Simulation summary

Crystal	Theory	Remark	Binding energy Eb of the 3d5/2 level of interior strontium approximately 4 Å deep (with respect to the vacuum level, aligned to one measured peak) [eV]	Binding energy Eb of the 2p3/2 level of interior titanium approximately 4 Å deep (with respect to the vacuum level, aligned to one measured peak) [eV]
bare tetragonal SrTiO3(001), TiO2-ended	r²SCAN ΔSCF on r²SCAN+rVV10 geometries	its lab check passed, but had no case like this; the real surface's full reconstruction is left out; its calibration, in a metal, may not carry over	137.58	462.10